DFT results

La3Ni13B2 (P6/mmm) by DFT-r2SCAN => 5d-projected local density of states at the Fermi level per eV per lanthanum atom 0.27, 4f-projected local density of states at the Fermi level per eV per lanthanum atom 0.035, 3d-projected local density of states at the Fermi level per eV per nickel atom 0.45, 2p-projected local density of states at the Fermi level per eV per boron atom 0.18